Calculated properties

With a mean-field microkinetic model on r2SCAN+rVV10//rev-vdW-DF2 (worse than guessing on published processes), we obtain for thermal ALD of NbSi2 on Si-terminated NbSi2(10-12) from NbCp(CO)4, then SiH2I2 (doses: 10 Pa for 2 s then 100 Pa for 10 s, with 5 s purges) (remark: this model missed its lab check; the model has no sink for the precursor's carbon, so any that stays limits growth; some by-products' volatility is assumed; saturation is unsure, as dense layers rebuild the surface; no growth of NbSi2, with solid SiC favoured; that may be false, as this functional puts deposition too far uphill) a net GPC (Nb, 100 °C) of 0.00 atoms/nm², a net GPC (Si, 100 °C) of 0.00 atoms/nm², a net GPC (Nb, 300 °C) of 0.00 atoms/nm² and a net GPC (Si, 300 °C) of 0.00 atoms/nm².